| Formula | Symmetry | Case | Functional | Remark | Result |
|---|---|---|---|---|---|
| vacant O site in amorphous In–Zn oxide (In:Zn = 1:1) | - | 162-atom supercell, sample 2 | HSE06 (relaxed in HSE06) | a learned potential made the glass; not checked against measurements; the RPA puts such levels lower in energy | transition level below conduction band (+2/0, between each charge's most stable site) -0.20 eV |
| osmium vacancy at the silicon-terminated (111) face of OsSi in the CsCl structure | - | unreconstructed, termination with the lowest surface energy | r2SCAN | not checked against measurements; a lower path may exist; uses lower magnetic states in which it wasn't relaxed; this ideal face wouldn't be stable in equilibrium | Vineyard attempt frequency 130 THz; magnitude of the saddle's imaginary frequency 2.3 THz |
| pseudomorphic Ag/Zn(0001) | - | 2 ML film | r2SCAN+rVV10 | - | work function 4.88 eV; shortest distance from the first layer to substrate Zn 2.90 Å; Bader charge per atom of the first layer -0.04 e; magnitude of the top layer's Hirshfeld spin moment per atom 0.00 μB; top layer's d-band centre relative to the Fermi level -4.77 eV |
| the aqueous conversion of [InCl2(OH)(H2O)3] (octahedral, singlet) to [InCl2(OH)(H2O)2] (trigonal bipyramidal, singlet) | - | balanced by liquid water | r2SCAN-D4/SMD//B3LYP-D4 with no outer waters | not checked against measurements | standard Gibbs energy change at 25 °C 2.5 kJ/mol |
| otherwise H-passivated Si(001)-(2×1) surface | - | band of the antisymmetric Si-H stretch of SiH3 bonded to Si (2 modes per cell) at the reacting site after the step Si2H6(g) → Si2H5* + H* (at the two atoms of one dimer (bare Si and bare Ge)), in-plane cell area of 2.4 nm² | PBEsol | the product may have lower forms | mean length of the stretching bonds 1.500 Å |
| Sc-substituted wurtzite AlN (25% cation-site substitution) | - | ε = +1% (biaxial), (0001) film, Al36Sc12N48 SQS supercell, collective wurtzite-to-wurtzite inversion via the layered-hexagonal geometry | LDA | - | spontaneous polarization (half the charge switched along c) 109.4 μC/cm² |
| adsorbed C6H6 layer on the Si-terminated (021) surface of C49-phase TiSi2 (lattice constants a < c < b) | - | in-plane cell area 1.9 nm² | rev-vdW-DF2 | not checked against measurements; the surface itself rearranges; at best metastable in rev-vdW-DF2; a forced packing, past saturation | mean adsorption energy per adsorbate (negative if bound) (3.2 per nm²) -0.24 eV |
| clean Mo(110) | - | isopropoxodimethylaluminium adsorbed, A = 1.12 nm² per cell | r2SCAN+rVV10 | - | change in the cell's dipole moment on adsorption (positive if its positive end points outward) 0.47 e Å; change in work function on adsorption -0.78 eV; zero-point correction to the adsorption energy -0.01 eV; harmonic entropy of adsorption (250 °C, 1 bar) -231 J/(mol K) |
| gaseous SCl3 | - | name: sulfur trichloride | PBE0-D3(BJ)//ωB97X-D3(BJ) | - | adiabatic ionization energy 8.03 eV |
| Nb5Sb4 (niobium antimonide) | I4/m | geometry optimized at the r²SCAN level | r2SCAN + spin-orbit coupling + Boltzmann transport with a constant relaxation time | the same calculation in r2SCAN missed its lab check on Hall coefficients for a constant mean free path | ordinary weak-field Hall coefficient at 295 K (negative if electron-like) (field along a) -4.13 ×10⁻¹⁰ m³/C; ordinary weak-field Hall coefficient at 295 K (negative if electron-like) (field along c) -14.1 ×10⁻¹⁰ m³/C; ordinary weak-field Hall coefficient at 295 K (negative if electron-like) (averaged over directions) -7.44 ×10⁻¹⁰ m³/C |
| interstitial O atom in a stack of amorphous Al2O3 between two Mo(110) electrodes, with 6.2 excess O atoms per nm² | - | 1.4 Å from the outermost atomic plane of the electrode at interface 1, 8.9×10¹³ cm⁻² | LAK | one site in one model; the defect moves or rebonds away from this site; not checked against measurements | formation energy at the electrode's Fermi level (against O2 molecules) -4.66 eV |
| one Hf atom on free-standing graphene with a divacancy whose 4 rim atoms are replaced by N and O in turn | - | at the transition state for passing through | r2SCAN+rVV10 | - | distance from the sheet's mid-plane 0.70 Å; Bader charge of Hf 1.95 e; shortest Hf-O distance 1.89 Å; shortest Hf-N distance 2.11 Å; shortest Hf-C distance 2.30 Å; deformation energy of the sheet 5.41 eV |